DFT results

Compound & System & Functional & Voronoi spin population of the atom [electrons] \\
\hline
m-hafnium oxide & Ag replacing Hf (AgHf), charge -2, spin 1/2, about C1 symmetry, nucleus: Hf with 7 O at 1.99 to 2.27 Å, 3.7 Å from the atom with the most spin & PBEsol on HSE06 geometries & 0.006 \\